Relaxed structures from a DFT study of SiH3N(CH3)2 adsorbed on Si-terminated tetragonal WSi2(112) precovered with 14.5 Si per nm²

They can include metastable forms and reference structures, such as a clean host or a free molecule. Learned potentials proposed many of the starting structures, and made any amorphous part.

A slab (C2H9NSi79W24), relaxed in rev-vdW-DF2 with the first 48 atoms held:
115
Lattice="12.8777 0 0 -3.2607 9.6582 0 0 0 27.5" pbc="T T F"
Si 3.079 3.092 6
Si 9.518 3.092 6
Si -0.154 6.311 6
Si 6.285 6.311 6
Si 3.051 9.531 6
Si 9.49 9.531 6
Si 5.51 2.3 6.67
Si 11.949 2.3 6.67
Si 2.276 5.519 6.67
Si 8.715 5.519 6.67
Si -0.957 8.739 6.67
Si 5.482 8.739 6.67
W 1.479 1.485 7.322
W 7.918 1.485 7.322
W 4.685 4.705 7.322
W 11.124 4.705 7.322
W 1.451 7.924 7.322
W 7.89 7.924 7.322
Si 3.887 0.671 7.973
Si 10.326 0.671 7.973
Si 0.654 3.89 7.973
Si 7.093 3.89 7.973
Si 3.86 7.109 7.973
Si 10.299 7.109 7.973
Si 3.085 3.098 8.643
Si 9.524 3.098 8.643
Si -0.148 6.317 8.643
Si 6.29 6.317 8.643
Si 3.057 9.537 8.643
Si 9.496 9.537 8.643
W 5.493 2.283 9.294
W 11.932 2.283 9.294
W 2.26 5.503 9.294
W 8.699 5.503 9.294
W -0.973 8.722 9.294
W 5.465 8.722 9.294
Si 1.462 1.468 9.946
Si 7.901 1.468 9.946
Si 4.668 4.688 9.946
Si 11.107 4.688 9.946
Si 1.435 7.907 9.946
Si 7.874 7.907 9.946
Si 3.893 0.676 10.616
Si 10.332 0.676 10.616
Si 0.66 3.896 10.616
Si 7.099 3.896 10.616
Si 3.866 7.115 10.616
Si 10.304 7.115 10.616
W 9.489 9.53 11.237
W 3.085 3.093 11.326
W 9.511 3.082 11.257
W -0.156 6.324 11.278
W 6.28 6.319 11.338
W 3.044 9.513 11.316
Si 5.511 2.258 11.898
Si 11.923 2.276 11.908
Si 2.256 5.502 11.913
Si 8.719 5.507 11.89
Si -1.028 8.747 11.935
Si 5.471 8.712 11.92
Si 1.444 1.46 12.6
Si 4.694 4.713 12.626
Si 11.102 4.678 12.641
Si 7.96 7.995 12.568
Si 7.926 1.464 12.687
Si 1.423 7.929 12.69
W 10.364 0.703 13.231
W 0.645 3.899 13.175
W 7.141 3.878 13.192
W 10.327 7.096 13.248
W 3.87 0.718 13.266
W 3.832 7.115 13.348
Si 9.569 3.123 13.845
Si -0.19 6.239 13.822
Si 6.351 6.232 13.947
Si 2.973 3.106 13.969
Si 3.015 9.526 13.951
Si -0.502 1.851 14.46
Si 5.424 2.603 14.486
Si 8.752 5.503 14.484
Si 2.108 5.622 14.55
Si -0.77 8.529 14.534
Si 5.388 9.067 14.483
Si 8.859 8.769 14.761
Si 2.67 1.285 15.595
Si -0.439 4.166 15.648
Si 4.837 5.978 15.738
Si 9.685 1.482 15.797
Si 7.781 3.305 15.789
Si -2.009 6.108 15.82
Si 4.906 0.455 15.963
Si 7.243 7.26 16.024
Si 3.504 7.889 16.044
Si 3.78 3.85 16.215
Si 0.478 0.543 16.302
Si 1.608 4.887 16.774
Si 5.693 2.519 16.942
Si 8.676 5.404 16.904
Si -0.826 8.038 16.873
Si 5.567 8.958 16.875
Si 11.723 2.248 16.96
Si 1.461 7.203 17.125
H 2.923 9.366 18.769
H 3.902 7.147 18.888
H 1.153 9.589 18.944
N 1.822 7.567 19.07
C 2.026 9.032 19.31
H -0.163 5.749 19.382
H 2.898 5.748 19.37
C 3.05 6.827 19.506
Si 0.356 6.984 20.021
H -0.622 8.092 20.101
H 2.166 9.223 20.386
H 3.262 7.046 20.564
H 0.922 6.689 21.371

A slab (C2H9NSi79W24), relaxed in rev-vdW-DF2 with the first 48 atoms held:
115
Lattice="12.8777 0 0 -3.2607 9.6582 0 0 0 27.5" pbc="T T F"
Si 3.079 3.092 6
Si 9.518 3.092 6
Si -0.154 6.311 6
Si 6.285 6.311 6
Si 3.051 9.531 6
Si 9.49 9.531 6
Si 5.51 2.3 6.67
Si 11.949 2.3 6.67
Si 2.276 5.519 6.67
Si 8.715 5.519 6.67
Si -0.957 8.739 6.67
Si 5.482 8.739 6.67
W 1.479 1.485 7.322
W 7.918 1.485 7.322
W 4.685 4.705 7.322
W 11.124 4.705 7.322
W 1.451 7.924 7.322
W 7.89 7.924 7.322
Si 3.887 0.671 7.973
Si 10.326 0.671 7.973
Si 0.654 3.89 7.973
Si 7.093 3.89 7.973
Si 3.86 7.109 7.973
Si 10.299 7.109 7.973
Si 3.085 3.098 8.643
Si 9.524 3.098 8.643
Si -0.148 6.317 8.643
Si 6.29 6.317 8.643
Si 3.057 9.537 8.643
Si 9.496 9.537 8.643
W 5.493 2.283 9.294
W 11.932 2.283 9.294
W 2.26 5.503 9.294
W 8.699 5.503 9.294
W -0.973 8.722 9.294
W 5.465 8.722 9.294
Si 1.462 1.468 9.946
Si 7.901 1.468 9.946
Si 4.668 4.688 9.946
Si 11.107 4.688 9.946
Si 1.435 7.907 9.946
Si 7.874 7.907 9.946
Si 3.893 0.676 10.616
Si 10.332 0.676 10.616
Si 0.66 3.896 10.616
Si 7.099 3.896 10.616
Si 3.866 7.115 10.616
Si 10.304 7.115 10.616
W 9.49 9.53 11.238
W 3.085 3.093 11.325
W 9.511 3.082 11.257
W -0.156 6.324 11.278
W 6.279 6.32 11.338
W 3.044 9.513 11.317
Si 5.511 2.258 11.898
Si 11.922 2.276 11.907
Si 2.256 5.503 11.913
Si 8.719 5.508 11.889
Si -1.028 8.747 11.937
Si 5.471 8.712 11.92
Si 1.444 1.459 12.6
Si 4.694 4.714 12.626
Si 11.102 4.678 12.641
Si 7.959 7.996 12.568
Si 7.926 1.464 12.686
Si 1.422 7.93 12.69
W 10.364 0.703 13.231
W 0.645 3.9 13.174
W 7.141 3.878 13.191
W 10.327 7.096 13.248
W 3.872 0.718 13.27
W 3.831 7.116 13.35
Si 9.569 3.123 13.844
Si -0.19 6.239 13.821
Si 6.352 6.232 13.944
Si 2.969 3.106 13.966
Si 3.014 9.526 13.956
Si -0.499 1.849 14.457
Si 5.42 2.609 14.482
Si 8.753 5.502 14.483
Si -0.765 8.525 14.539
Si 5.386 9.068 14.48
Si 2.106 5.621 14.552
Si 8.858 8.768 14.762
Si 2.666 1.286 15.593
Si -0.445 4.161 15.643
Si 4.836 5.986 15.733
Si 9.681 1.482 15.797
Si 7.78 3.309 15.788
Si -2.008 6.108 15.82
Si 4.901 0.47 15.98
Si 7.243 7.258 16.022
Si 3.496 7.89 16.048
Si 3.776 3.862 16.201
Si 0.475 0.544 16.301
Si 1.603 4.869 16.775
Si 5.685 2.545 16.935
Si 8.677 5.405 16.904
Si -0.825 8.036 16.879
Si 5.567 8.955 16.869
Si 11.72 2.247 16.96
Si 1.462 7.184 17.136
H 6.442 0.091 18.744
H 3.977 7.287 18.906
H 3.949 0.239 19.059
N 1.858 7.486 19.098
H 3.093 5.76 19.218
C 3.15 6.83 19.47
Si 1.974 9.28 19.464
H 0.692 5.796 19.647
H -0.203 7.347 19.622
C 0.75 6.868 19.889
H 3.33 6.947 20.55
H 2.166 9.339 20.945
H 0.947 6.993 20.965

A slab (C2H9NSi79W24), relaxed in rev-vdW-DF2 with the first 48 atoms held:
115
Lattice="12.8777 0 0 -3.2607 9.6582 0 0 0 27.5" pbc="T T F"
Si 3.079 3.092 6
Si 9.518 3.092 6
Si -0.154 6.311 6
Si 6.285 6.311 6
Si 3.051 9.531 6
Si 9.49 9.531 6
Si 5.51 2.3 6.67
Si 11.949 2.3 6.67
Si 2.276 5.519 6.67
Si 8.715 5.519 6.67
Si -0.957 8.739 6.67
Si 5.482 8.739 6.67
W 1.479 1.485 7.322
W 7.918 1.485 7.322
W 4.685 4.705 7.322
W 11.124 4.705 7.322
W 1.451 7.924 7.322
W 7.89 7.924 7.322
Si 3.887 0.671 7.973
Si 10.326 0.671 7.973
Si 0.654 3.89 7.973
Si 7.093 3.89 7.973
Si 3.86 7.109 7.973
Si 10.299 7.109 7.973
Si 3.085 3.098 8.643
Si 9.524 3.098 8.643
Si -0.148 6.317 8.643
Si 6.29 6.317 8.643
Si 3.057 9.537 8.643
Si 9.496 9.537 8.643
W 5.493 2.283 9.294
W 11.932 2.283 9.294
W 2.26 5.503 9.294
W 8.699 5.503 9.294
W -0.973 8.722 9.294
W 5.465 8.722 9.294
Si 1.462 1.468 9.946
Si 7.901 1.468 9.946
Si 4.668 4.688 9.946
Si 11.107 4.688 9.946
Si 1.435 7.907 9.946
Si 7.874 7.907 9.946
Si 3.893 0.676 10.616
Si 10.332 0.676 10.616
Si 0.66 3.896 10.616
Si 7.099 3.896 10.616
Si 3.866 7.115 10.616
Si 10.304 7.115 10.616
W 9.489 9.53 11.238
W 3.086 3.094 11.326
W 9.511 3.083 11.258
W -0.157 6.324 11.278
W 6.279 6.319 11.339
W 3.045 9.513 11.313
Si 5.511 2.259 11.897
Si 11.922 2.276 11.908
Si 2.256 5.502 11.914
Si 8.719 5.508 11.891
Si -1.029 8.747 11.937
Si 5.471 8.712 11.92
Si 1.444 1.459 12.599
Si 4.694 4.714 12.624
Si 11.101 4.679 12.642
Si 7.959 7.996 12.57
Si 7.927 1.465 12.684
Si 1.422 7.929 12.686
W 10.363 0.703 13.232
W 0.645 3.9 13.175
W 7.141 3.877 13.193
W 3.873 0.718 13.263
W 3.828 7.117 13.347
W 10.327 7.096 13.252
Si 9.568 3.123 13.845
Si -0.191 6.237 13.822
Si 6.351 6.232 13.948
Si 3.015 9.524 13.945
Si 2.971 3.1 13.97
Si -0.499 1.846 14.458
Si 5.426 2.6 14.486
Si 8.754 5.501 14.486
Si -0.756 8.522 14.537
Si 5.383 9.067 14.482
Si 2.105 5.623 14.552
Si 8.852 8.764 14.767
Si 2.671 1.272 15.591
Si -0.445 4.159 15.647
Si 4.828 5.988 15.733
Si 9.683 1.48 15.797
Si 7.78 3.305 15.791
Si -2.005 6.112 15.828
Si 4.914 0.458 15.961
Si 7.234 7.262 16.029
Si 3.481 7.895 16.049
Si 3.791 3.849 16.204
Si 0.475 0.542 16.299
Si 1.615 4.854 16.771
Si 5.696 2.518 16.947
Si 8.675 5.406 16.905
Si -0.809 8.044 16.88
Si 5.554 8.961 16.87
Si 11.721 2.244 16.963
Si 1.466 7.155 17.157
H 4.424 6.762 18.705
H 2.962 9.271 18.791
H 1.196 9.501 18.994
N 1.844 7.479 19.114
C 2.073 8.941 19.35
Si 3.308 6.509 19.649
H -0.211 7.635 19.637
H 2.892 5.089 19.736
H 0.451 5.973 19.689
C 0.663 7.027 19.914
H 2.222 9.132 20.424
H 0.872 7.148 20.989
H 3.605 7.054 21.008

A slab (C2H9NSi79W24), relaxed in rev-vdW-DF2 with the first 48 atoms held:
115
Lattice="12.8777 0 0 -3.2607 9.6582 0 0 0 27.5" pbc="T T F"
Si 3.079 3.092 6
Si 9.518 3.092 6
Si -0.154 6.311 6
Si 6.285 6.311 6
Si 3.051 9.531 6
Si 9.49 9.531 6
Si 5.51 2.3 6.67
Si 11.949 2.3 6.67
Si 2.276 5.519 6.67
Si 8.715 5.519 6.67
Si -0.957 8.739 6.67
Si 5.482 8.739 6.67
W 1.479 1.485 7.322
W 7.918 1.485 7.322
W 4.685 4.705 7.322
W 11.124 4.705 7.322
W 1.451 7.924 7.322
W 7.89 7.924 7.322
Si 3.887 0.671 7.973
Si 10.326 0.671 7.973
Si 0.654 3.89 7.973
Si 7.093 3.89 7.973
Si 3.86 7.109 7.973
Si 10.299 7.109 7.973
Si 3.085 3.098 8.643
Si 9.524 3.098 8.643
Si -0.148 6.317 8.643
Si 6.29 6.317 8.643
Si 3.057 9.537 8.643
Si 9.496 9.537 8.643
W 5.493 2.283 9.294
W 11.932 2.283 9.294
W 2.26 5.503 9.294
W 8.699 5.503 9.294
W -0.973 8.722 9.294
W 5.465 8.722 9.294
Si 1.462 1.468 9.946
Si 7.901 1.468 9.946
Si 4.668 4.688 9.946
Si 11.107 4.688 9.946
Si 1.435 7.907 9.946
Si 7.874 7.907 9.946
Si 3.893 0.676 10.616
Si 10.332 0.676 10.616
Si 0.66 3.896 10.616
Si 7.099 3.896 10.616
Si 3.866 7.115 10.616
Si 10.304 7.115 10.616
W 9.489 9.53 11.238
W 3.086 3.094 11.326
W 9.511 3.083 11.257
W -0.156 6.323 11.278
W 6.279 6.319 11.34
W 3.045 9.512 11.315
Si 5.511 2.259 11.897
Si 11.922 2.276 11.907
Si 2.257 5.502 11.914
Si 8.719 5.508 11.891
Si -1.029 8.747 11.936
Si 5.471 8.711 11.92
Si 1.445 1.46 12.598
Si 4.694 4.713 12.626
Si 11.102 4.678 12.641
Si 7.959 7.996 12.569
Si 7.927 1.465 12.685
Si 1.423 7.929 12.688
W 10.364 0.703 13.231
W 0.646 3.899 13.174
W 7.141 3.877 13.193
W 3.872 0.719 13.261
W 10.327 7.096 13.25
W 3.829 7.115 13.352
Si 9.57 3.124 13.845
Si -0.19 6.237 13.823
Si 3.014 9.525 13.947
Si 2.974 3.102 13.97
Si 6.348 6.23 13.95
Si -0.496 1.846 14.458
Si 5.427 2.597 14.486
Si 8.751 5.505 14.486
Si 2.106 5.62 14.55
Si -0.762 8.526 14.533
Si 5.385 9.068 14.481
Si 8.857 8.766 14.765
Si 2.67 1.272 15.588
Si -0.446 4.158 15.644
Si 4.834 5.985 15.745
Si 9.685 1.483 15.795
Si 7.782 3.305 15.79
Si -2.006 6.111 15.824
Si 4.909 0.452 15.964
Si 7.238 7.262 16.026
Si 3.49 7.896 16.05
Si 3.792 3.845 16.212
Si 0.476 0.542 16.302
Si 1.612 4.853 16.767
Si 5.7 2.51 16.947
Si 8.676 5.406 16.905
Si -0.808 8.041 16.874
Si 5.562 8.966 16.869
Si 11.721 2.245 16.964
Si 1.466 7.159 17.139
H 2.381 9.492 18.88
H 3.952 7.677 18.968
H 3.389 5.981 19.101
N 1.839 7.444 19.099
H 0.645 9.208 19.207
H -0.693 6.529 19.392
C 3.227 7.008 19.455
C 1.666 8.887 19.459
H 1.179 5 19.977
Si 0.647 6.384 20.011
H 3.369 7.058 20.547
H 1.854 9.034 20.534
H 0.675 6.93 21.4
